orthorhombic barium metaniobate in Pmma, ε$_{biax}$ = -0.8% in the (010) plane
functional: r2SCAN
strain energy E$_{s}$: 2.135 meV per atom
⟨σ$_{∥}$⟩ (tension positive): -2.647 GPa

monoclinic tantala in C2/m, under uniaxial strain of +1.2% in the [100] direction
functional: SevenNet-l3i5 (machine-learned potential)
strain energy E$_{s}$: 0.279 meV per atom
longitudinal stress in uniaxial tension (+) or compression (−): 0.417 GPa

tetragonal V$_{7}$Rh in I4/mmm, ε$_{biax}$ = -2% in the (001) plane
functional: r2SCAN
remark: doubtful
strain energy E$_{s}$: 11.96 meV per atom

Mg2ZrPbO6 in R3, +2% biaxial strain in the (0001) plane
functional: MACE-MPA-0+D3(BJ) (machine-learned potential)
strain energy E$_{s}$: 8.535 meV per atom
⟨σ$_{∥}$⟩ (tension positive): 5.595 GPa

orthorhombic hafnia in Pbcn, under uniaxial strain of +0.75% in the [001] direction
functional: PBEsol
strain energy E$_{s}$: 0.385 meV per atom
longitudinal stress in uniaxial tension (+) or compression (−): 1.590 GPa

tetragonal Ca$_{3}$ScAu$_{4}$ in P4/mmm, ε$_{biax}$ = -3% in the (001) plane
functional: r2SCAN
remark: doubtful
strain energy E$_{s}$: 11.88 meV per atom

orthorhombic In$_{3}$GaAs$_{2}$Sb$_{2}$ in Amm2, ε$_{biax}$ = +1% in the (010) plane
functional: r2SCAN
strain energy E$_{s}$: 1.865 meV per atom
⟨σ$_{∥}$⟩ (tension positive): 0.988 GPa

CuSn2Te3 in Immm, +1.2% uniaxial strain along [100]
functional: PET-OMAD-S (machine-learned potential)
strain energy E$_{s}$: 0.629 meV per atom
longitudinal stress in uniaxial tension (+) or compression (−): 0.630 GPa

orthorhombic MoPtGa in Cmmm, under uniaxial strain of +2% in the [100] direction
functional: PET-OMat-S (machine-learned potential)
strain energy E$_{s}$: 1.048 meV per atom
longitudinal stress in uniaxial tension (+) or compression (−): 1.253 GPa

tetragonal MgCdZn$_{2}$S$_{4}$ in I$\bar{4}$2m, ε$_{biax}$ = +2.25% in the (001) plane
functional: PET-OMAD-S (machine-learned potential)
strain energy E$_{s}$: 4.343 meV per atom
⟨σ$_{∥}$⟩ (tension positive): 1.427 GPa

HfCaNa₂Te₄ in P2/m, biaxially strained by +1% in the (010) plane
functional: r2SCAN
strain energy E$_{s}$: 1.213 meV per atom
⟨σ$_{∥}$⟩ (tension positive): 0.624 GPa

LiMgPdSn-type CrFeCoGe, ε$_{biax}$ = +0.8% in the (001) plane
functional: MACE-MPA-0 (machine-learned potential)
strain energy E$_{s}$: 0.477 meV per atom
⟨σ$_{∥}$⟩ (tension positive): 0.865 GPa

rhombohedral Ga$_{4}$In$_{3}$P$_{5}$As$_{2}$ in R3m, ε$_{biax}$ = +1.5% in the (0001) plane
functional: PBEsol
strain energy E$_{s}$: 4.518 meV per atom
⟨σ$_{∥}$⟩ (tension positive): 2.123 GPa

BaRuPF in P4/nmm, +1% uniaxial strain along [100]
functional: PET-MAD-S 1.6 (machine-learned potential)
strain energy E$_{s}$: 0.695 meV per atom
longitudinal stress in uniaxial tension (+) or compression (−): 1.172 GPa

rhombohedral InGa$_{6}$As$_{3}$Sb$_{4}$ in R3m, ε$_{biax}$ = -2% in the (0001) plane
functional: SevenNet-l3i5+D3(BJ) (machine-learned potential)
strain energy E$_{s}$: 6.325 meV per atom
⟨σ$_{∥}$⟩ (tension positive): -1.965 GPa

SiPd2 in I4/mmm, +2.25% shear strain between [100] and [001]
functional: PET-OMat-S (machine-learned potential)
strain energy E$_{s}$: 1.238 meV per atom
shear stress component: 1.214 GPa

monoclinic tin monoselenide in P2$_{1}$/m, under uniaxial strain of -1% in the [100] direction
functional: rVV10
strain energy E$_{s}$: 0.200 meV per atom
longitudinal stress in uniaxial tension (+) or compression (−): -0.252 GPa

A-type yttria, under uniaxial strain of -1% in the [11$\bar{2}$0] direction
functional: PET-OMat-S+D3(BJ) (machine-learned potential)
strain energy E$_{s}$: 0.301 meV per atom
longitudinal stress in uniaxial tension (+) or compression (−): -0.717 GPa

Nb2VN3 in Cm, +1.2% uniaxial strain along [100]
functional: MACE-MPA-0 (machine-learned potential)
strain energy E$_{s}$: 1.533 meV per atom
longitudinal stress in uniaxial tension (+) or compression (−): 4.067 GPa

tetradymite-type Bi2Te2Se in R-3m, +4.5% uniaxial strain along [11-20]
functional: optB86b-vdW
strain energy E$_{s}$: 9.518 meV per atom
longitudinal stress in uniaxial tension (+) or compression (−): 2.052 GPa

rhombohedral perovskite LAO, ε$_{biax}$ = -1% in the (10$\bar{1}$0) plane
functional: PET-OMat-S (machine-learned potential)
strain energy E$_{s}$: 2.447 meV per atom
⟨σ$_{∥}$⟩ (tension positive): -3.799 GPa

rhombohedral antimony(III) telluride in R$\bar{3}$c, under uniaxial strain of +1% in the [1$\bar{1}$00] direction
functional: TM
strain energy E$_{s}$: -2.024 meV per atom
longitudinal stress in uniaxial tension (+) or compression (−): -0.152 GPa

Nb2AlN in P63/mmc, +2.4% biaxial strain in the (10-10) plane, other dimensions held
functional: MACE-MPA-0 (machine-learned potential)
strain energy E$_{s}$: 18.56 meV per atom
⟨σ$_{∥}$⟩ (tension positive): 8.459 GPa

hexagonal YNiIn in P$\bar{6}$2m, (10$\bar{1}$0) in-plane biaxial strain of +3%, no out-of-plane cell relaxation
functional: r2SCAN
remark: doubtful
strain energy E$_{s}$: 20.81 meV per atom

tetragonal Mo$_{3}$Co$_{4}$Ni$_{5}$ in P4/mmm, under uniaxial strain of -0.75% in the [110] direction
functional: PET-OMat-S (machine-learned potential)
strain energy E$_{s}$: 0.545 meV per atom
longitudinal stress in uniaxial tension (+) or compression (−): -2.009 GPa

Ga3Al3As2Sb4 in P3m1, -1.6% biaxial strain in the (10-10) plane
functional: optPBE-vdW
strain energy E$_{s}$: 4.909 meV per atom
⟨σ$_{∥}$⟩ (tension positive): -1.742 GPa

triclinic Cr$_{4}$Al$_{11}$ in P$\bar{1}$, under uniaxial strain of +1.2% in the [100] direction
functional: MACE-MPA-0 (machine-learned potential)
strain energy E$_{s}$: 1.169 meV per atom
longitudinal stress in uniaxial tension (+) or compression (−): 2.110 GPa

W3Mo3Ni2 in P4mm, +1.5% shear strain between [001] and [110]
functional: MACE-MPA-0 (machine-learned potential)
strain energy E$_{s}$: 0.962 meV per atom
shear stress component: 1.412 GPa

trigonal In$_{2}$Al$_{4}$As$_{5}$Bi in P3m1, ε$_{biax}$ = -0.75% in the (0001) plane
functional: OFR2
strain energy E$_{s}$: 1.536 meV per atom
⟨σ$_{∥}$⟩ (tension positive): -1.061 GPa

trigonal Sr$_{3}$Mg$_{2}$Ag$_{2}$Bi$_{4}$ in P$\bar{3}$m1, ε$_{biax}$ = +2.4% in the (0001) plane
functional: PBEsol
strain energy E$_{s}$: 10.51 meV per atom
⟨σ$_{∥}$⟩ (tension positive): 2.230 GPa

tetragonal Sc$_{2}$TiNbGe$_{2}$ in P$\bar{4}$m2, ε$_{biax}$ = +1.5% in the (001) plane
functional: PET-OMAD-S (machine-learned potential)
strain energy E$_{s}$: 4.759 meV per atom
⟨σ$_{∥}$⟩ (tension positive): 2.735 GPa

cubic Ta$_{7}$Ni in Im$\bar{3}$m, ε$_{biax}$ = +2.25% in the (110) plane
functional: EAM (force field)
strain energy E$_{s}$: 13.80 meV per atom
⟨σ$_{∥}$⟩ (tension positive): 5.496 GPa